VCrMnSi (F-43m); PBEsol; lattice constant a 5.671 Å